DFT-PBEsol gives an ultrathin sheet of ReMoW₂SeS₇ (remark: doubtful) a WF of 3.93 eV.

WC predicts that Cu₃Co in R3̄m, rhombohedral ((112̄0) plane strained biaxially by -4.5%) has a magnetic moment per atom of 0.37 μ_B/atom.

EAM (force field) predicts that CuNi in Pm3̄m, cubic has a ΔE relative to P4/mmm of 88.22 meV/atom.

DFT-PBEsol predicts that Ba8Bi4OH2 in I4/mmm has an average volume per atom of 33.9 A^3/atom.

DFT-r2SCAN gives Al₄In₃NAs₆ in R3m, rhombohedral a density ρ of 4.659 g/cm³, a ⟨dNN⟩ of 2.416 angstrom, a unit-cell edge length a of 4.028 angstrom, a lattice parameter c of 69.72 angstrom and a mean distance between the In site and its first-shell neighbors of 2.530 angstrom.

DFT-PBEsol predicts that CuMgO₂ in P3m1, trigonal has a spin polarization near the Fermi level of -29.75 %.

DFT-r2SCAN predicts that Nb₂SrC₂ in P2/m, monoclinic ((010) plane strained biaxially by +2%) has a N(E) within ~0.2 eV of EF of 0.570 states/eV per atom, an E_strain of 12.70 meV/atom and a mean in-plane stress (negative in compression) of 5.353 GPa.

DFT-PBE gives TiCuCaO₄ in I4mm, tetragonal (remark: doubtful) a N(E) within ~0.2 eV of EF of 0.087 states/eV per atom.

MACE-MPA-0 (machine-learned potential) predicts that AlInO₃ in R3c, rhombohedral has an average volume per atom of 10.6 A^3/atom.

MACE-MPA-0 (machine-learned potential) predicts that Sn2BiTaO6 in Amm2 (remark: without LO-TO splitting) has a top zone-centre optical mode of 752 cm^-1.

PET-OMat-S (machine-learned potential) predicts that MgNiSc4O8 in F-43m has an average volume per atom of 12.2 A^3/atom.

DFT-PBEsol predicts that Sn₃Si₅ in R3m, rhombohedral has an average volume per atom of 25.1 A^3/atom.